DFT results

1. KAs (space group P2<sub>1</sub>2<sub>1</sub>2<sub>1</sub>): r2SCAN's bands fitted to HSE06's (with spin-orbit coupling) HSE06+SOC band gap of the bands used 1.31 eV
2. Ce<sub>3</sub>Pt<sub>3</sub>Sb<sub>4</sub> (space group I-43d): r2SCAN's bands fitted to HSE06's (with spin-orbit coupling) HSE06+SOC band gap of the bands used 0.54 eV
3. Bi2Te3 (space group R-3m): r2SCAN's bands fitted to HSE06's (with spin-orbit coupling) HSE06+SOC band gap of the bands used 0.18 eV
4. CuBe<sub>2</sub>GaTe<sub>4</sub> (space group I-42m): r2SCAN's bands fitted to HSE06's (with spin-orbit coupling) HSE06+SOC band gap of the bands used 1.37 eV
5. β-As<sub>2</sub>Te<sub>3</sub> (space group R-3m): r2SCAN's bands fitted to HSE06's (with spin-orbit coupling) HSE06+SOC band gap of the bands used 0.41 eV
6. CsK(BH<sub>4</sub>)<sub>2</sub> (space group R-3m): r2SCAN's bands fitted to HSE06's (with spin-orbit coupling) HSE06+SOC band gap of the bands used 6.98 eV
7. PbZrO4 (space group P2/c), temperature: 900, bands: hse06, carriers: electrons, doping: 19: r2SCAN's bands fitted to HSE06's (with spin-orbit coupling) HSE06+SOC band gap of the bands used 3.29 eV
8. BaGe2O5 (space group Cmce): r2SCAN's bands fitted to HSE06's (with spin-orbit coupling) HSE06+SOC band gap of the bands used 3.97 eV
9. Mg<sub>3</sub>TeSe<sub>2</sub> (space group Cmc2<sub>1</sub>), temperature: 600, bands: hse06, carriers: holes, doping: 19: r2SCAN's bands fitted to HSE06's (with spin-orbit coupling) HSE06+SOC band gap of the bands used 3.25 eV
10. Lu<sub>3</sub>CuO<sub>6</sub> (space group P-1): r2SCAN's bands fitted to HSE06's (with spin-orbit coupling) HSE06+SOC band gap of the bands used 1.82 eV
11. Cd2Sn2SbP3 (space group C2): r2SCAN's bands fitted to HSE06's (with spin-orbit coupling) HSE06+SOC band gap of the bands used 0.79 eV
12. LaGaOSe<sub>2</sub> (space group Pca2<sub>1</sub>): r2SCAN's bands fitted to HSE06's (with spin-orbit coupling) HSE06+SOC band gap of the bands used 2.46 eV
13. SrCaTi2Ge2O10 (space group P21): r2SCAN's bands fitted to HSE06's (with spin-orbit coupling) HSE06+SOC band gap of the bands used 4.52 eV
14. cubic pyrochlore Y<sub>2</sub>Ge<sub>2</sub>O<sub>7</sub>: r2SCAN's bands fitted to HSE06's (with spin-orbit coupling) HSE06+SOC band gap of the bands used 5.28 eV
15. RbBi<sub>4</sub>Se<sub>7</sub> (space group C2/m): r2SCAN's bands fitted to HSE06's (with spin-orbit coupling) HSE06+SOC band gap of the bands used 0.91 eV
16. MgHgSe<sub>2</sub> (space group Pmn2<sub>1</sub>): r2SCAN's bands fitted to HSE06's (with spin-orbit coupling) HSE06+SOC band gap of the bands used 1.31 eV